Computed values

Calculations on yttrium digermanate in No. 2 with r²SCAN yield a nearest-neighbour bond length d(Ge–O) of 1.72 Å and a nearest-neighbour bond length d(Y–O) of 2.17 Å.

With r²SCAN, we obtain for Sc4Ta2Ga3N3 in C2/c a nearest-neighbour bond length d(Ta–N) of 2.11 Å, a nearest-neighbour bond length d(Sc–N) of 2.20 Å and a Ga–Ga nearest-neighbor distance of 2.75 Å.

Calculations on Zr6VRu5 in Immm with r²SCAN yield a nearest-neighbour bond length d(Zr–Ru) of 2.82 Å and a nearest-neighbour bond length d(Zr–V) of 2.86 Å.

With r2SCAN+rVV10, we obtain for CsCuZnSe2 in Cmme a nearest-neighbour bond length d(Cu–Se) of 2.26 Å, a nearest-neighbour bond length d(Zn–Se) of 2.49 Å and a nearest-neighbour bond length d(Cs–Se) of 3.65 Å.

With r²SCAN, we obtain for C2GeInV4 in No. 187 a nearest-neighbour bond length d(V–C) of 2.02 Å, a nearest-neighbour bond length d(V–Ge) of 2.60 Å and a nearest-neighbour bond length d(V–In) of 2.90 Å.

Calculations on LaLuS3 in No. 63 with r²SCAN yield a nearest-neighbour bond length d(Lu–S) of 2.61 Å and a nearest-neighbour bond length d(La–S) of 2.84 Å.

Calculations on TaRhIrAl in I-4m2 with r²SCAN yield a nearest-neighbour bond length d(Rh–Al) of 2.72 Å, a nearest-neighbour bond length d(Ta–Ir) of 2.72 Å and a nearest-neighbour bond length d(Ta–Rh) of 2.72 Å.

Calculations on Sb2Se in No. 10 with r2SCAN+rVV10 yield a nearest-neighbour bond length d(Sb–Se) of 2.87 Å and a Sb–Sb nearest-neighbor distance of 3.00 Å.